formula; case; theory; remark; net s spin on the atom (in its PAW sphere) [electrons]; net p spin on the atom (in its PAW sphere) [electrons]
a-InGaZnO4 model prepared by cooling at 3 K/ps; "O atom (neighbours Zn at 1.94 Å (which has 4 O), Zn at 1.96 Å (5 O), In at 2.30 Å (5 O); 2.32 Å from the defect) at interstitial H (charge 0; as H on metal; nearest metals Zn at 1.8 Å, Zn at 1.9 Å, Ga at 2.5 Å, Zn at 2.8 Å and Ga at 3.2 Å)"; HSE06 on r2SCAN geometries; "a learned potential made the glass; the structure isn't a minimum in HSE06; this form is never the stable one in HSE06"; 0.006; 0.181